Simulation summary

isolated slab with 8 metal-atom layers built from bulk P42/nmc HfO2 in the (110) orientation, indexed with a = 3.6 Å, b = 3.6 Å, c = 5.2 Å, slab cell relaxed in plane, per-area values normalized to the as-cut area, no adsorbates | r2SCAN+rVV10 (remark: not checked against measurements) | ⟨dM–O⟩ for μ_2-O at the lower-E_vac surface 2.02 angstrom | average Bader charge of 2-fold cation-coordinated oxygen at the lower-vacuum-level surface -1.26 e | ⟨dM–O⟩ for μ_3-O at the lower-E_vac surface 2.10 angstrom | average Bader charge of 3-fold cation-coordinated oxygen at the lower-vacuum-level surface -1.32 e